Simulation summary

Task: estimate the r2SCAN+rVV10 result for an isolated slab of 6 cation layers cleaved from bulk rutile SnO2 (P42/mnm) along the (100) plane (2×1 surface unit cell, area 30 Å², HCl adsorbed on both sides, 2 on each) (remark: not checked against measurements; sensitive to the arrangement of H; the k-mesh can miss a band edge).
Answer: electron affinity (from the bulk band edge, mean of both faces) 6.56 eV

Task: estimate the r²SCAN result for an O atom (bonded to 3 In; 3.12 Å from the defect) at an O vacancy holding one H (charge +1; as H on metal; the missing O was bonded to 4 In; nearest metals In at 2.0 Å, In at 2.3 Å, In at 2.5 Å, In at 2.7 Å and In at 3.6 Å) in amorphous indium gallium zinc oxide with an atomic ratio of In:Ga:Zn = 2:1:1 (remark: such values missed their lab check; a learned potential made the glass).
Answer: quadrupole coupling C_Q of ¹⁷O 4.79 MHz and field-gradient asymmetry η 0.34

Q: What does optB88-vdW//rev-vdW-DF2 give for *CH2C + *O → *CHC + *OH on Rh(111) (remark: not checked against measurements)?
A: The reaction energy (each species adsorbed separately) is 0.72 eV.

Task: estimate the RPBE//rev-vdW-DF2 result for the reaction Ru(Me-amd)* → Ru* + Me-amd* on Ru(10-11) (Me-amd: N,N'-dimethylacetamidinate) (remark: the top lies below the separated reactants or products).
Answer: activation barrier from the adsorbed reactant -0.02 eV

Task: estimate the rev-vdW-DF2 result for Hf(OEt)4 adsorbed on TiN(111), with a full layer of NH in the places of the next N (molecular adsorbate, areal density 0.68 nm⁻²) (remark: not checked against measurements; an idealized termination; counts from the monomer, though the vapour can be largely dimers).
Answer: adsorption energy (negative if bound) -1.03 eV

Q: What does scalar-relativistic r2SCAN give for a neutral Pd atom interacting with a neutral I atom in vacuum (lowest-lying state found, unrestricted orbitals)?
A: The net number of unpaired spins (0.35 Å apart) is 1, the net number of unpaired spins (0.4 Å apart) is 3, the net number of unpaired spins (0.45 Å apart) is 1, the net number of unpaired spins (0.5 Å apart) is 1, the net number of unpaired spins (0.6 Å apart) is 1 and the net number of unpaired spins (0.7 Å apart) is 1.

Q: What does r2SCAN+rVV10 give for AlMe2Cl adsorbed on AlN(0001), with NH2 on three in four of the top Al atoms and NH3 on the rest (molecular adsorbate, areal density 1.00 nm⁻²) (remark: the slab has an unscreened polarization field)?
A: The net Bader charge on the adsorbate is 0.01 e and the vacuum level shift on adsorption is 1.51 eV.

Task: estimate the r²SCAN result for an O atom (bonded to 3 Ga at 1.85 to 1.99 Å) (the lower in coupling of 2 such) in amorphous In-Ga-Zn oxide (In:Ga:Zn = 2:2:1) (defect-free, quenched sample 7) (remark: such values missed their lab check; a learned potential made the glass).
Answer: quadrupole coupling C_Q of ¹⁷O 4.27 MHz and field-gradient asymmetry η 0.36

Q: What does RPBE//r2SCAN+rVV10 give for the reaction O-H* + HfCl4 → O-HfCl3* + HCl (first ligand exchange) on hydroxylated bixbyite In2O3(111), with 3.4 bridging OH per nm² (1.78 nm² cell) (remark: r2SCAN+rVV10 missed its lab check on barriers; the saddle may be that of another motion)?
A: The activation barrier (from the adsorbed state) is 1.14 eV and the transition-state energy (relative to the separated reactants) is 0.60 eV.

Task: estimate the ωB97M-V//r2SCAN+rVV10 result for the reaction O-H* + HfCl4 → O-HfCl3* + HCl at a full inhibitor layer of trimethoxy(propyl)silane (bound by Si(nPr)(OMe)3 + H* → SiC5H13O2* + CH4O; 2.5 per nm²) on a-HfO2 with an OH site density of 6.7 sites/nm² (1.19 nm² supercell) (remark: not checked against measurements; from a constrained structure, not a true saddle; one patch of a glass that a learned potential made; the true top may be higher).
Answer: transition-state energy (relative to the separated reactants) 0.33 eV, activation barrier (from the adsorbed state) 1.64 eV and shift of the transition-state energy by the inhibitor (inhibited less uninhibited surface, each at its best site) 1.94 eV

Task: estimate the ωB97X-D3(BJ) result for gaseous TiCp⁺ (triplet, cation of: (cyclopentadienyl)titanium).
Answer: zero-point energy 2.290 eV

Q: What does r²SCAN give for ordered Mg-for-Si substitution (1 per 16 Si sites) in Si (elemental silicon) in Fd-3m (F-43m Si15Mg cell, zero net charge, (111)[11-2] shear deformation with all other strains free to relax)?
A: The strain normal to the plane (at 42% shear strain) is -1.3 %.

Q: What does B2GP-PLYP-D3(BJ)//ωB97X-D3(BJ) give for the gas-phase dissociation AsH2(CF3) → AsH2 + CF3 (remark: not checked against measurements)?
A: The bond dissociation energy at 0 K is 2.63 eV.

Task: estimate the HSE06 on r2SCAN geometries result for an In atom (neighbours O at 2.12, 2.14, 2.15 and 2.19 Å; nearest metal Zn at 3.10 Å; 2.06 Å from the defect) with the most spin in its sphere at an O vacancy (charge +1; the missing O was bonded to 3 In; nearest metals In at 2.1 Å, In at 2.2 Å, In at 2.3 Å, Ga at 3.0 Å and Ga at 3.4 Å) in amorphous In-Ga-Zn oxide (In:Ga:Zn = 3:2:1) (remark: a learned potential made the glass; it may ionize in a larger cell; this form is never the stable one in HSE06).
Answer: net s spin on the atom (in its PAW sphere) 0.094 electrons, net p spin on the atom (in its PAW sphere) 0.060 electrons and net d spin on the atom (in its PAW sphere) 0.010 electrons

Q: What does LDA give for wurtzite AlN with Hf on 2.08% of the cation sites and C on 2.08% of the anion sites (stress-free, Al47HfCN47 SQS supercell, one configuration) (remark: the same calculation in r2SCAN+rVV10 missed its lab check)?
A: The electromechanical coupling kt² is 9.6 %.

Task: estimate the PBEsol result for orthorhombic Pca2_1 HfO2 with Al and Ce on 12.5% and 6.25% of the cation sites and compensating V_O on 3.12% of the O sites (σ = 0, Hf26Al4Ce2O62 SQS (one configuration), monodomain, direction 1 = longest axis, direction 3 = +P defined from the fluorite structure) (remark: not checked against measurements; uncertain, as one strain is very soft).
Answer: piezoelectric constant d33 -9.2 pm/V, piezoelectric constant d31 1.7 pm/V, piezoelectric constant d32 -2.8 pm/V, piezoelectric constant d15 1.6 pm/V and piezoelectric constant d24 15.4 pm/V